gallium nitride (GaN), W_Ga
functional: DD-RSH-CAM
remark: spin-orbit coupling matters here, and is left out; less sure for a partly filled d or f shell
trap level E_t − E_v (3+/2+): 1.79 eV
trap depth E_c − E_t (3+/2+): 1.84 eV
trap level E_t − E_v (2+/+): 2.21 eV
trap depth E_c − E_t (2+/+): 1.42 eV

Mo vacancy in freestanding monolayer 2H-MoS2
functional: dielectric-dependent range-separated hybrid r²SCAN
remark: such values missed their lab check
trap level E_t − E_v (+/0): 0.34 eV
donor ionization energy (+/0): 2.41 eV
ε(+1/0) vs. vacuum: -6.31 eV
acceptor ionization energy (0/-): 1.50 eV
trap depth E_c − E_t (0/-): 1.26 eV
ε(0/-1) vs. vacuum: -5.16 eV

wurtzite cadmium sulphide, Zn_i
functional: DD-RSH-CAM
remark: a lower state may be missing; a charge may not be stable; this method missed its lab check
trap level E_t − E_v (2+/+): 2.29 eV
trap depth E_c − E_t (2+/+): 0.52 eV
trap level E_t − E_v (+/0): 2.51 eV
donor ionization energy (+/0): 0.30 eV

Se-substitutional Cr in freestanding ML 2H-MoSe2
functional: rev-vdW-DF2
remark: such values missed their lab check
trap level E_t − E_v (+/0): 0.08 eV
donor ionization energy (+/0): 1.41 eV
ε(+1/0) vs. vacuum: -5.45 eV
acceptor ionization energy (0/-): 0.98 eV
trap depth E_c − E_t (0/-): 0.51 eV
ε(0/-1) vs. vacuum: -4.55 eV

Ag adatom on a freestanding 1T-phase SnS2 monolayer
functional: dielectric-dependent range-separated hybrid r²SCAN
remark: such values missed their lab check
acceptor ionization energy (0/-): 3.04 eV
trap depth E_c − E_t (0/-): 0.54 eV
ε(0/-1) vs. vacuum: -4.98 eV

Bi atom inserted into amorphous SiO2, averaged over the lowest-energy site in each cell
functional: PBEsol on r²SCAN geometries
remark: not checked against measurements; a learned potential made the glass
trap level E_t − E_v (3+/2+): 0.50 eV
trap level E_t − E_v (2+/+): 1.59 eV
trap level E_t − E_v (+/0): 2.88 eV
acceptor ionization energy (0/-): 4.58 eV

3C-silicon carbide [F-43m], Cl_C, global-minimum configuration found for each charge state
functional: r2SCAN
remark: not checked against measurements
trap level E_t − E_v (2+/+): 1.42 eV
dε(+2/+1)/dP, referenced to the VBM: 1 meV/GPa
d(E_C − E_T)/dp, +2/+1 level: -4 meV/GPa

diamond (carbon), vanadium on a lattice site
functional: r²SCAN with HSE06 band edges
remark: less sure for a partly filled d or f shell; the host's gap may be too narrow; this method missed its lab check
trap level E_t − E_v (+/0): 1.56 eV
donor ionization energy (+/0): 3.74 eV
acceptor ionization energy (0/-): 3.09 eV
trap depth E_c − E_t (0/-): 2.20 eV

Ni atom inserted into amorphous CaMgSi2O6, averaged over the lowest-energy site in each cell
functional: DD-PBE0 on r²SCAN geometries
remark: not checked against measurements; a learned potential made the glass; an electronic state is unsure
trap level E_t − E_v (3+/2+): 0.26 eV

S adatom on a freestanding 1T-phase PtS2 monolayer
functional: r²SCAN+rVV10
remark: such values missed their lab check
trap level E_t − E_v (+/0): -0.22 eV
donor ionization energy (+/0): 2.28 eV
ε(+1/0) vs. vacuum: -6.90 eV
acceptor ionization energy (0/-): 2.38 eV
trap depth E_c − E_t (0/-): -0.32 eV
ε(0/-1) vs. vacuum: -4.29 eV

HZO (HfZrO4) [Pc], Mn_Hf, net spin moment: 4 μB for charge -1, 5 μB for charge -2
functional: r2SCAN
remark: this method missed its lab check
trap level E_t − E_v (-/2-): 2.35 eV
trap depth E_c − E_t (-/2-): 2.11 eV

gallium arsenide (GaAs), Cl_i
functional: DD-RSH-CAM
remark: a lower state may be missing; spin-orbit coupling matters here, and is left out; this method missed its lab check
trap level E_t − E_v (+/-): 1.00 eV
trap depth E_c − E_t (+/-): 0.58 eV

P substituting for N in free-standing single-layer h-BN
functional: dielectric-dependent range-separated hybrid r²SCAN
remark: the electrons may not be bound; such values missed their lab check
acceptor ionization energy (0/-): 7.28 eV
ε(0/-1) vs. vacuum: -0.56 eV

C-type yttria, Pd_Y, at the 8a Wyckoff position with 6 O nearest neighbours, average distance 2.28 Å
functional: G0W0 from r²SCAN + r²SCAN relaxation energies
remark: less sure for a partly filled d or f shell; the host's gap may be too narrow; not converged with the cell's size; not checked against measurements
trap level E_t − E_v (+/0): 2.54 eV

sinoite (disilicon dinitride oxide), Mo_i
functional: r²SCAN with HSE06 band edges
remark: a lower state may be missing; less sure for a partly filled d or f shell; an unsure finite-size correction; the host's gap may be too narrow
trap level E_t − E_v (3+/2+): 0.91 eV
trap depth E_c − E_t (3+/2+): 5.70 eV
trap level E_t − E_v (2+/+): 2.69 eV
trap depth E_c − E_t (2+/+): 3.93 eV

aluminum arsenide (AlAs), Sn_Al
functional: DD-RSH-CAM
remark: a lower state may be missing; a charge may not be stable; this method missed its lab check
acceptor ionization energy (0/-): 2.22 eV
trap depth E_c − E_t (0/-): 0.02 eV